First-principles data

Within DFT (r2SCAN), interstitial H in amorphous In-Ga-Sn-Zn oxide (In:Ga:Sn:Zn = 2:1:1:2) (145-atom sample no. 3) (remark: a learned potential made the glass; not checked against measurements) is found to have a mean energy over all O sites, relative to the most stable form found (charge +1) of 0.65 eV and a standard deviation of the energy over all O sites (charge +1) of 0.33 eV.